[r2SCAN+rVV10] Pb2TiVO6 (No. 107): modulus of rigidity (G) = 45 GPa, Young's modulus E = 111 GPa